DFT results

G0W0 with spin-orbit coupling run on KTlBr₄ (No. 107) finished: calculated bandgap = 3.36 eV
r2SCAN run on Y25Al6Zr3N24 (P-3m1) finished: calculated bandgap = 0.00 eV